First-principles data

Task: estimate the DD-RSH-CAM with spin-orbit coupling result for TlInCl₂ (Amm2).
Answer: calculated excess of the least direct gap over the band gap by DD-RSH-CAM 0.16 eV

Task: estimate the DD-RSH-CAM with spin-orbit coupling result for InSbS₂ (Pc).
Answer: calculated excess of the least direct gap over the band gap by DD-RSH-CAM 0.09 eV

Task: estimate the DD-RSH-CAM with spin-orbit coupling result for defect chalcopyrite mercury indium selenide.
Answer: calculated excess of the least direct gap over the band gap by DD-RSH-CAM 0.00 eV

Q: What does DD-RSH-CAM with spin-orbit coupling give for ordered BaMg₀.₅Cd₀.₅Te₂ (Pmc2₁)?
A: The calculated excess of the least direct gap over the band gap by DD-RSH-CAM is 0.00 eV.

Q: What does DD-RSH-CAM with spin-orbit coupling give for Sr2SnS4 (Ama2)?
A: The calculated excess of the least direct gap over the band gap by DD-RSH-CAM is 0.00 eV.

Task: estimate the DD-RSH-CAM with spin-orbit coupling result for ordered Ba₀.₅Sr₀.₅TiO₃ (R3m).
Answer: calculated excess of the least direct gap over the band gap by DD-RSH-CAM 0.00 eV

Task: estimate the DD-RSH-CAM with spin-orbit coupling result for ordered W₀.₅Mo₀.₅Se₂ (P-6m2).
Answer: calculated excess of the least direct gap over the band gap by DD-RSH-CAM 0.00 eV

Q: What does DD-RSH-CAM with spin-orbit coupling give for InGa₂Se₂S (P1)?
A: The calculated excess of the least direct gap over the band gap by DD-RSH-CAM is 0.00 eV.

Q: What does DD-RSH-CAM with spin-orbit coupling give for CaGeN₂ (I-42d)?
A: The calculated excess of the least direct gap over the band gap by DD-RSH-CAM is 0.00 eV.

Q: What does DD-RSH-CAM with spin-orbit coupling give for RbGeBrCl2 (Pna21)?
A: The calculated excess of the least direct gap over the band gap by DD-RSH-CAM is 0.11 eV.

Q: What does DD-RSH-CAM with spin-orbit coupling give for Rb₂SnI₂Br₄ (I4/m)?
A: The calculated excess of the least direct gap over the band gap by DD-RSH-CAM is 0.00 eV.

Q: What does DD-RSH-CAM with spin-orbit coupling give for ordered Rb₀.₅K₀.₅Te (P6₃/mmc)?
A: The calculated excess of the least direct gap over the band gap by DD-RSH-CAM is 0.00 eV.